compound & space group & theory & average Pd nearest-neighbor distance [Å] & average Cu nearest-neighbor distance [Å] \\
\hline
La$_{2}$CuPd$_{5}$Al & Cm, monoclinic & r2SCAN & 2.514 & 2.553 \\